At the HSE06 hybrid DFT level, a neutral Ru-on-Te antisite (3-fold site) in Ru3Te8 in R-3 (33-atom cell, Ru-rich) (remark: doubtful: it includes the strain energy of another functional's geometry) shows a ΔEf of 3.0 eV.